Calculated properties

H₃O⁺-assisted hydrolysis of Si(OH)₂F–OSi(OH)₃ (a cluster mimicking SiO₂) at the Si–O bond in water, 1 additional explicit water molecule(s), etchant 1 mol/L, associative pathway / ωB97M-V/C-PCM//B3LYP-D4 (remark: this method missed its lab check; with so few waters the barrier may be far off) / Δ‡G at 25 °C (greatest increase from the reactants or any preceding local minimum) 87.2 kJ mol⁻¹ / log10 of the pseudo-first-order Eyring rate constant per bond in s⁻¹ at 25 °C and 1 mol/L etchant -2.5
aqueous cleavage of the Si-Sb bond of Si(OH)3-SbH2 (a cluster model of antimony-doped silicon) by F⁻, plus 3 explicit H2O, etchant conc. 1 M, proceeding associatively / LC-ωPBE-D3(BJ)/SMD//B3LYP-D4 (remark: this method missed its lab check) / Δ‡G at 25 °C (greatest increase from the reactants or any preceding local minimum) 46.3 kJ mol⁻¹ / log10 of the pseudo-first-order Eyring rate constant per bond in s⁻¹ at 25 °C and 1 mol/L etchant 4.7
Si-Si bond of the silicon cluster model SiH₃-SiH₃ undergoing oxidation by HO₂⁻ in aqueous solution, no further explicit waters, etchant at 1 mol/L, an alternative to the lowest path found, multistep oxidation / ωB97M-V/C-PCM//B3LYP-D4 (remark: this method missed its lab check; with so few waters the barrier may be far off) / Δ‡G at 25 °C (greatest increase from the reactants or any preceding local minimum) 32.1 kJ mol⁻¹
aqueous-phase scission of the silicon–oxygen bond in Si(OH)₂F-OSi(OH)₃ (a molecular model for SiO₂) by the F⁻ ion, plus 2 explicit H2O, etchant conc. 1 M, proceeding associatively / r²SCAN-D4/SMD//B3LYP-D4 (remark: this method missed its lab check) / Δ‡G at 25 °C (greatest increase from the reactants or any preceding local minimum) 60.1 kJ mol⁻¹ / log10 of the pseudo-first-order Eyring rate constant per bond in s⁻¹ at 25 °C and 1 mol/L etchant 2.3
the aqueous oxidation of the Si-H bond of Si(GeH3)(SiH3)2-H (a cluster model of SiGe) by peracetic acid, 3 further explicit waters, etchant at 1 mol/L, one-step oxidation / PBE0-D3(BJ)/SMD//B3LYP-D4 (remark: this method missed its lab check; another saddle is lower in this method) / Δ‡G at 25 °C (greatest increase from the reactants or any preceding local minimum) 125.2 kJ mol⁻¹ / log10 of the pseudo-first-order Eyring rate constant per bond in s⁻¹ at 25 °C and 1 mol/L etchant -9.1
aqueous oxidation of the Si-Sb bond of SiH2(OH)-SbH2 (a cluster model of antimony-doped silicon) by H2SO5, +3 explicit H2O, [etchant] = 1 mol/L, preassociated, alternative to the lowest path, stepwise oxidation / PBE0-D3(BJ)/SMD//B3LYP-D4 (remark: this method missed its lab check) / Δ‡G at 25 °C (greatest increase from the reactants or any preceding local minimum) 56.4 kJ mol⁻¹
oxidation of the Si–H bond in the silicon cluster model SiH(SiH₃)₂–H by aqueous H₂O₂, 2 additional explicit water molecules, 1 M etchant, stepwise oxidation / ωB97M-V/SMD//B3LYP-D4 (remark: this method missed its lab check) / Δ‡G at 25 °C (greatest increase from the reactants or any preceding local minimum) 142.3 kJ mol⁻¹ / log10 of the pseudo-first-order Eyring rate constant per bond in s⁻¹ at 25 °C and 1 mol/L etchant -12.1 / log k2 (Eyring, per bond, k2 in M⁻¹ s⁻¹, 25 °C, infinite dilution) -12.1
OH⁻-mediated aqueous cleavage, with N(CH₃)₄⁺, of the Si-Si bond of SiHF-Si on a cage edge, in a ten-atom silicon cluster model capped with H mimicking a (100) face, associative route in 1 M pre-associated etchant with 3 extra explicit solvent waters / LC-ωPBE-D3(BJ)/SMD//B3LYP-D4 (remark: this method missed its lab check; rough, as its top isn't a saddle) / Δ‡G at 25 °C (greatest increase from the reactants or any preceding local minimum) 27.7 kJ mol⁻¹ / log10 k (Eyring, per bond, k in s⁻¹, 25 °C, 1 M preassociated etchant) 7.9